DFT-PBEsol gives Nb incorporated on the Cu sublattice in delafossite YCuO2 (R-3m) (14.3% Nb doping) (remark: doubtful: the cells may differ in a second way, such as a distortion that only some of them made, so their differences needn't come from the stated change) a theoretical widest gap near the Fermi level of 0.583 eV and a theoretical gap between filled and empty levels of 0.388 eV. As measured, undoped YCuO2 (phase not stated) has an optical gap of 3.5 eV. AM05 predicts that Re2 Zr1 (P6_3/mmc) (remark: doubtful: it includes the strain energy of another functional's geometry) has a formation energy of -0.34 eV/atom. DFT-r2SCAN gives Sr substituting for La in LaLuO3 (Pnma) (1 in 8) a substitution energy of 3.66 eV. PET-MAD-S 1.6 (machine-learned potential) gives Au3 Cs1 Se2 (C2/m) a shear modulus (Hill average) of 4.09 GPa, a Young's modulus (Hill average) of 11.13 GPa, a Poisson's ratio (Hill average) of 0.360, a longitudinal speed of sound in a polycrystal of 1.530 km/s, a transverse speed of sound in a polycrystal of 0.715 km/s and an elastic Debye temperature of 76.72 K. DFT-r2SCAN gives Zr incorporated on the U sublattice in Sb1 Te1 U1 (P4/nmm) (1 out of 8) a density of states within about 0.4 eV of the Fermi level of 0.799 states/eV per atom, a spin polarisation near the Fermi level of 74.80 %, a net spin moment of the cell of 19.25 μB and a largest spin moment on one atom of 2.659 μB. DFT-PBEsol predicts that Sb incorporated on the Bi sublattice (3-fold site) in As3 Bi4 (R-3m) (1 out of 16) (remark: doubtful: it relaxed to a cell whose proportions differ from the given one's by over 8%) has a density of states within about 0.4 eV of the Fermi level of 0.511 states/eV per atom. HISS predicts that the (10-11) surface plane of As2 Mg2 Sr1 (P-3m1) (6.8 Å slab) has a theoretical band gap of 2.47 eV. DFT-HSE06 predicts that Mg substituting for Na (6-fold site) in Fr2Na3I5 (C2/m) (1 in 9) has a theoretical widest gap near the Fermi level of 2.859 eV, a theoretical gap between filled and empty levels of 0.904 eV and a net spin moment of the cell of 1 μB. r2SCAN+SOC gives Hf1 N3 Nb1 Ta1 (P3m1) a density of states within about 0.4 eV of the Fermi level of 0.269 states/eV per atom. HSEsol gives the (010) surface of SrPb4Se5 (Immm) (6.1 Å film) an ionization energy of 4.71 eV. DFT (LDA) predicts that the (100) surface of In4AlP4Sb (Imm2) (8.4 Å film) (remark: doubtful: it includes the strain energy of another functional's geometry) has a surface energy of 0.72 J/m2. DFT-PBEsol gives Co11 Pd3 (P3m1) a density of states within about 0.4 eV of the Fermi level of 0.942 states/eV per atom, a spin polarisation near the Fermi level of -54.79 %, a shear modulus (Hill average) of 100.6 GPa, a Young's modulus (Hill average) of 263.1 GPa, an elastic constant C11 of 377.8 GPa and an elastic constant C12 of 177.3 GPa.